{"formula": "one Ga atom replacing one Si atom 0.5 Å under the Si-terminated (112) face of MoSi2 in its tetragonal form", "xc": "rev-vdW-DF2", "remark": "this method missed its lab check on pure metals", "energy change on replacing one silicon atom with gallium drawn from gaseous GaH3 less 3/2 H2, the removed atom going to solid silicon [eV]": -1.48, "segregation energy relative to the equivalent site 4.4 Å below the surface (negative if this site is favored) [eV]": -0.60}
{"formula": "Ti in place of one Ni atom 0.1 Å below the Ni/Si-terminated NiSi(010) surface", "case": "axes b < a < c, Ti relaxes off the site", "xc": "BEEF-vdW on rescaled rev-vdW-DF2 geometries", "remark": "the same calculation in rev-vdW-DF2 missed its lab check on pure metals", "formation energy of substitutional Ti on the Ni site, referenced to solid Ti and ferromagnetic solid Ni [eV]": 0.17, "segregation energy relative to the equivalent site 5.0 Å below the surface (negative if this site is favored) [eV]": -1.10}
{"formula": "Zn-doped Rh(111) (one substitutional dopant, site 4.3 Å below the surface)", "xc": "r2SCAN+rVV10 on rescaled rev-vdW-DF2 geometries", "remark": "the same calculation in rev-vdW-DF2 missed its lab check on pure metals; the slab may have a lower magnetic state", "Zn_Rh defect formation energy with chemical potentials from solid Zn and solid Rh [eV]": -0.33}
{"formula": "single C-for-Ti substitution 0.6 Å deep in the Si/Ti-terminated C54-TiSi2(131) slab", "case": "a < b < c setting, C relaxes off-site", "xc": "BEEF-vdW on rescaled rev-vdW-DF2 geometries", "remark": "the same calculation in rev-vdW-DF2 missed its lab check on pure metals; metastable, as a structure with a displaced host atom lies lower", "ΔE_f(C_Ti) vs. CH4(g) − 2 H2(g) and solid Ti [eV]": 4.86, "segregation energy relative to the equivalent site 4.6 Å below the surface (negative if this site is favored) [eV]": -1.52}
{"formula": "one tungsten atom incorporated on the silicon sublattice in the outermost plane of the silicon-terminated (111) face of CoSi2", "case": "relaxed W position: off-site", "xc": "BEEF-vdW on rescaled rev-vdW-DF2 geometries", "remark": "the same calculation in rev-vdW-DF2 missed its lab check on pure metals; the thin clean slab is slightly more stable with its upper planes slid", "W_Si defect formation energy with chemical potentials from solid W and solid Si [eV]": 1.13, "segregation energy relative to the equivalent site 6.1 Å below the surface (negative if this site is favored) [eV]": 0.23}
{"formula": "Hf-doped Ru(10-10) (one substitutional dopant, site 3.0 Å below the surface)", "xc": "BEEF-vdW on rescaled rev-vdW-DF2 geometries", "remark": "the same calculation in rev-vdW-DF2 missed its lab check on pure metals", "Hf_Ru defect formation energy with chemical potentials from solid Hf and solid Ru [eV]": -0.99, "segregation energy relative to the equivalent site 4.6 Å below the surface (negative if this site is favored) [eV]": -0.23}
{"formula": "W in place of one Mo atom 0.7 Å below the stepped Mo(321) surface", "xc": "r2SCAN+rVV10 on rescaled rev-vdW-DF2 geometries", "remark": "the same calculation in rev-vdW-DF2 missed its lab check on pure metals", "W_Mo defect formation energy with chemical potentials from solid W and solid Mo [eV]": 0.19, "segregation energy relative to the equivalent site 4.0 Å below the surface (negative if this site is favored) [eV]": 0.17}
{"formula": "B-doped Ir(100) (one substitutional dopant, site 3.8 Å below the surface)", "case": "relaxed B position: off-site", "xc": "rev-vdW-DF2", "remark": "this method missed its lab check on pure metals; the real surface reconstructs, unlike this one", "energy change on replacing one iridium atom with boron drawn from gaseous BH3 less 3/2 H2, the removed atom going to solid iridium [eV]": 0.68}
{"formula": "Sb in place of one Sc atom 0.2 Å below the Al/Sc-terminated Al3Sc(111) surface", "case": "Sb relaxes off the site", "xc": "rev-vdW-DF2", "remark": "this method missed its lab check on pure metals", "energy change on replacing one scandium atom with antimony drawn from gaseous SbH3 less 3/2 H2, the removed atom going to solid scandium [eV]": 0.03, "segregation energy relative to the equivalent site 4.9 Å below the surface (negative if this site is favored) [eV]": -2.23}